DFT results

HSE06 ΔSCF on r2SCAN+rVV10 geometries gives a C atom (bonded to 3 F and C) of intact adsorbed CF3COOH on pristine monoclinic HfO2(-111) (coverage 0.76 per nm²) (remark: not checked against measurements; at best metastable, as a reacted form is lower; a bond of the surface opens) a C 1s binding energy shift relative to C bonded to 3 F and C in gas-phase CF3COOH of -2.10 eV.
r2SCAN+rVV10 gives the band of the skeletal bend at C bonded to three C and Hf (mixed with the skeletal bend at CH bonded to two C and Hf; 2 modes per cell) at the reacting site after the step O-H* + Hf(MeCp)2Me(OMe) → O-Hf(MeCp)2Me* + MeOH on α-cristobalite SiO2(101) slab bearing 4.9 single silanols (≡Si-OH) per square nanometer of surface (1.6 nm² cell) (remark: not checked against measurements; the product may have lower forms) an IIR per cell (E ⊥ surface) of 2.2 km/mol.
HSE predicts that the N–Si complex (N_O–Si_Al) in theta-Al2O3 (charge +1, spin 1/2, on the Al site with 4 O at a mean 1.77 Å and the O site with 3 Al at a mean 1.79 Å, about C1 symmetry, nucleus: Al with 3 O at 1.74 to 1.78 Å and 1 N at 1.86 Å, 1.86 Å from the atom with the most spin) (remark: the isotropic part lacks core polarization) has a smallest-magnitude principal value of the ²⁷Al hyperfine tensor of -28.7 MHz, a ²⁷Al principal hyperfine constant Aii (middle in magnitude) of -29.7 MHz and a ²⁷Al principal hyperfine constant Aii (largest in magnitude) of -30.9 MHz.